Q: What does DD-PBE0 on HSE06 geometries give for the N-Ti pair (N_O–Ti_Hf) in monoclinic HfO₂ in P2₁/c (charge +2, spin 1/2, on the O site with 3 Hf at a mean 2.08 Å, about C1 symmetry, nucleus: O with 1 Ti at 1.93 Å and 2 Hf at 2.13 to 2.20 Å, 2.46 Å from the atom with the most spin)?
A: The a_iso(¹⁷O) is -11.8 MHz, the ¹⁷O anisotropic hfi parameter (A∥ − a)/2 is -9.51 MHz, the nuclear quadrupole coupling constant of ¹⁷O is -1.88 MHz and the Voronoi spin population of the atom is 0.058 electrons.

Task: estimate the DD-PBE0 on HSE06 geometries result for the Y-Zn pair (Y_Al–Zn_Al) in alpha-Al₂O₃ (charge +2, spin 3/2, about C1 symmetry, nucleus: O with 4 Al at 1.88 to 2.04 Å, 2.45 Å from the atom with the most spin) (remark: the ground state is unsure).
Answer: a_iso(¹⁷O) -7.81 MHz, ¹⁷O anisotropic hfi parameter (A∥ − a)/2 -7.55 MHz, nuclear quadrupole coupling constant of ¹⁷O -1.14 MHz and Voronoi spin population of the atom 0.127 electrons

Q: What does PBEsol on HSE06 geometries give for Mg on Zr's site next to Y on Zr's site in monoclinic ZrO2 in P21/c (charge 0, spin 1/2, about C1 symmetry, nucleus: O with 3 Zr at 2.07 to 2.14 Å, 2.6 Å from the atom with the most spin)?
A: The a_iso(¹⁷O) is -5.59 MHz, the ¹⁷O anisotropic hfi parameter (A∥ − a)/2 is -9.40 MHz, the nuclear quadrupole coupling constant of ¹⁷O is -0.89 MHz and the Voronoi spin population of the atom is 0.059 electrons.